Computed values

Within HSE06, KO (C2/m, no. 12) is found to have a calculated smallest direct gap of 3.781 eV.